Simulation summary

Cs2GeO3 [P21/c] by DFT-r2SCAN → electron mass (along b) 0.42 m_e, electron mass (at 28° from [101]) 0.43 m_e, electron mass (at 20° from [10−1]) 0.44 m_e
Rb2LiCrBr6 [P-3m1] by r2SCAN+U+rVV10 → electron mass (in the ab plane) 1.9 m_e